DFT results

PdDy₂Ge (P2₁/m); r²SCAN; formation energy: -0.99 eV per atom
GaY₃N (Pm-3m); GGA-PBEsol; formation energy: -1.09 eV per atom